DFT results

Er2Ir3Ga in R-3m was studied in MACE-MPA-0 (machine-learned potential), where its stiffness matrix element C44 equals 38.34 GPa, its highest zone-center phonon frequency of the computed cell equals 227.8 1/cm, its isotropic Poisson ratio (VRH) equals 0.347, its polycrystalline longitudinal sound velocity equals 3.884 km/s, its aggregate shear-wave velocity V_S equals 1.877 km/s and its Debye temperature from elastic constants equals 240.0 K.